PET-OMAD-S (machine-learned potential) predicts that tetragonal Hf3TiCN3 [P4mm] has a c44 of 131.0 GPa, a Poisson's ratio from the Hill-averaged bulk and shear moduli of 0.229, a polycrystalline P-wave velocity of 6.281 km/s, a shear sound speed (polycrystalline) of 3.726 km/s and a Θ_D (elastic) of 549.9 K.

DFT-PBEsol gives TiGe3N4O2 [P1] a shear sound speed (polycrystalline) of 3.430 km/s and a Θ_D (elastic) of 462.8 K.

PET-OMat-S (machine-learned potential) gives tetragonal MgZnS2 [I-42d] (uniaxially strained by +2% along [110]) a lowest optical-branch frequency at the BZ center (negative for an imaginary mode) of 98.63 cm⁻¹.

DFT-PBEsol gives rhombohedral Ge7S5SeTe [R3m] an enthalpy of formation of -0.24 eV atom⁻¹.